Calculated properties

crystal  space group  theory  shear elastic modulus [GPa]  E [GPa]  experiment
Sr23SiO24  Pm, No. 6  r2SCAN meta-GGA  48  122  -
Si3N4  C2/m  r2SCAN meta-GGA  105  264  Si3N4 (phase not stated): Young's modulus = 304 GPa (300 K); Si3N4 (β, P63/m): shear modulus = 125 GPa (ceramic, isotropic polycrystal)
Bi2In4S9  P21/m, No. 11  r2SCAN+rVV10  22  55  -
Ba3Ge4Se  Pnma  r2SCAN meta-GGA  16  41  -
Y3Ge5Br  Pmmn, No. 59  DFT (PBEsol)  46  113  -
Hf2CS2  P-3m1, No. 164  r2SCAN+rVV10  32  82  -
Zr2Fe3Ni  P1, No. 1  r2SCAN meta-GGA  77  195  -
NaO2  Pnma  r2SCAN meta-GGA  12  31  -
TmZrGa4  Imm2, No. 44  r2SCAN meta-GGA  66  164  -
Zr2Be17  R-3m  r2SCAN+rVV10  152  329  Young's modulus = 310 GPa (266 K)
SbP2  P2/m, No. 10  r2SCAN+rVV10  15  37  -
Ba4GeP4  P-43n, No. 218  r2SCAN meta-GGA  23  58  -
LiTlBa2Mg4W2O8(PO4)4  C2/m, No. 12  r2SCAN+rVV10  33  84  -
KBiS2  C2/c  DFT (PBEsol)  12  29  -
AgAu2TaTe4  P-42m, No. 111  r2SCAN+rVV10  15  38  -
Co5Ni  P-62m, No. 189  r2SCAN meta-GGA  88  234  -